PBEsol on HSE06 geometries predicts that a N substitutional on O (NO) in theta-Al2O3 (charge +2, spin 1/2, on the O site with 3 Al at a mean 1.83 Å, about C1 symmetry, nucleus: Al with 5 O at 1.85 to 2.01 Å and 1 N at 2.08 Å, 2.08 Å from the atom with the most spin) (remark: the isotropic part lacks core polarization) has a ²⁷Al isotropic hyperfine coupling constant of -11.9 MHz and a ²⁷Al anisotropic hyperfine constant b (A∥ = a + 2b) of 1.23 MHz.

PBEsol on HSE06 geometries predicts that an Al-on-N antisite (AlN) in 2H-AlN (charge +3, spin 1/2, about C1 symmetry, nucleus: Al with 3 N at 1.79 to 1.94 Å and 1 Al at 2.31 Å, 2.31 Å from the atom with the most spin) (remark: this charge is never the stable one; the isotropic part lacks core polarization) has a ²⁷Al isotropic hyperfine coupling constant of 103 MHz and a ²⁷Al anisotropic hyperfine constant b (A∥ = a + 2b) of 21.4 MHz.